DD-PBE0 on HSE06 geometries gives a Mo_{Si} center in 4H-silicon carbide (4H polytype, charge -1, spin 3/2, on the quasi-cubic site of Si, about Cs symmetry, nucleus: C with 3 Si at 1.85 Å and 1 Mo at 2.09 Å, 2.09 Å from the atom with the most spin) an isotropic ¹³C hyperfine coupling a of -10.8 MHz, an axial ¹³C hyperfine coupling b (A∥ = a + 2b) of 0.55 MHz and a net spin on the atom (in its Voronoi cell) of 0.064 electrons.

DD-PBE0 on HSE06 geometries predicts that Ge on C's site next to interstitial C in C in Fd-3m (charge +1, spin 1/2, about C1 symmetry, nucleus: C with 3 C at 1.52 Å and 1 Ge at 1.81 Å, 4.12 Å from the atom with the most spin) has an isotropic ¹³C hyperfine coupling a of 15.0 MHz, an axial ¹³C hyperfine coupling b (A∥ = a + 2b) of 3.23 MHz and a net spin on the atom (in its Voronoi cell) of 0.024 electrons.